When MgGaInSe4 (space group R3m) is calculated with HISS, the calculated bandgap is 0.83 eV.
We ran HSE12s on InFeO4 (space group I41md) (on the lattice of FeAlO4) and found that its magnetic moment is 0.00 μB/atom.
We ran EAM (force field) on Ni3Pt4Pd (space group I4/mmm) (remark: without LO-TO splitting) and found that its top zone-centre optical mode is 238 1/cm.
When C4S6 (space group P21/c) is calculated with HSE06+D3(BJ), the calculated bandgap is 2.34 eV.
When CdSc4Sb4Se (space group R3m) is calculated with PET-MAD-S 1.6 (machine-learned potential), the lowest zone-center optical phonon frequency (negative if imaginary) is 17.49 1/cm.
We ran r2SCAN meta-GGA on NiRb3O2 (space group P42/mnm) and found that its magnetic moment is 0.17 μB/atom.
When ZnCdBeSe3 (space group Imm2) is calculated with HLE17, the me* is 0.19 m0.
When CuZrSi (space group P63/mmc) is calculated with HSE12s, the lowest zone-center optical phonon frequency (negative if imaginary) is 107.2 1/cm.
We ran DFT (PBEsol) on ordered NaGaSe0.5Te1.5 (space group Fmm2) (-2.4% biaxial strain in the (010) plane) and found that its me* is 0.21 m0.
We ran r2SCAN meta-GGA on Sn2Y (space group Cmcm) (-1.2% biaxial strain in the (001) plane) and found that its atomic volume is 26.0 Å3/atom.
We ran HISS on Sb2InSn (space group P4/mmm) (-1% biaxial strain in the (001) plane) and found that its average of the two in-plane principal stresses (tension taken as positive) is -1.782 GPa.
We ran PET-OMat-S (machine-learned potential) on CrNb4B6 (space group Cmmm) and found that its formation energy from the elements is -0.62 eV/atom.
We ran HSE06 hybrid DFT on FeMoTa2 (space group Fm-3m) and found that its DOS near EF (about ±0.2 eV) is 0.205 states/eV per atom and its mean magnitude of the group velocity on the Fermi surface is 4.242 10⁵ m/s.
We ran GFN1-xTB (tight binding) on CdPb5Se3Te3 (space group P3m1) (-4.5% biaxial strain in the (11-20) plane, other dimensions held) and found that its elastic strain energy is 71.13 meV per atom and its average of the two in-plane principal stresses (tension taken as positive) is -10.13 GPa.
When LaGd2SnO (space group P4/mmm) is calculated with DFT (PBEsol) (remark: not the ground state), the atomic volume is 22.8 Å3/atom.
We ran r2SCAN meta-GGA on MgAg2TiSe4 (space group I-4) and found that its formation energy from the elements is -0.85 eV/atom.
We ran PBEsol+DMFT on CoFeTiSi (space group P4222) and found that its maximum long-time d-shell magnetic moment in the paramagnetic phase is 0.309 μ_B, its maximum instantaneous local moment of a d shell is 1.666 μ_B and its mass enhancement m*/m is 1.488.
When BeCu3O4 (space group P-43m) is calculated with DFT (PBEsol), the formation energy from the elements is -1.00 eV/atom.
When Be2SrNa2F8 (space group R-3m) is calculated with HSE06 hybrid DFT, the calculated min. direct gap is 9.354 eV.
When VNa2CsO4 (space group I-42m) is calculated with DD-r²SCANH, the calculated bandgap is 7.12 eV.
When Sn2MoNb5 (space group P-4m2) (-1% biaxial strain in the (001) plane) is calculated with SOGGA11, the DOS near EF (about ±0.2 eV) is 0.986 states/eV per atom, the elastic strain energy is 3.565 meV per atom and the average of the two in-plane principal stresses (tension taken as positive) is -2.860 GPa.
We ran r2SCAN meta-GGA on Sr2Ba2Sb2O (space group I4/mmm) and found that its atomic volume is 33.3 Å3/atom.
We ran PET-OMat-S (machine-learned potential) on Al3Co2Fe7 (space group C2/m) and found that its lowest zone-center optical phonon frequency (negative if imaginary) is 102.6 1/cm.
We ran r2SCAN meta-GGA on TiRh (space group P4/mmm) (+1.5% shear strain between [100] and [001]) and found that its average distance from each atom to its closest neighbor is 2.675 Å, its shortest center-to-vertex distance in the Ti coordination polyhedron is 2.675 Å and its longest Ti–X distance (X = first-shell neighbor) is 2.950 Å.